Computed values

transition-state theory on ωB97M(2)//PBE0-D3(BJ) run on the gas-phase reaction PH2(NEtMe) → PH2(NHMe) + C2H4 (remark: not checked against measurements) finished: log10(k∞/s⁻¹) at 200 °C = -18.9, log10(k∞/s⁻¹) at 300 °C = -13.3, log10(k∞/s⁻¹) at 400 °C = -9.3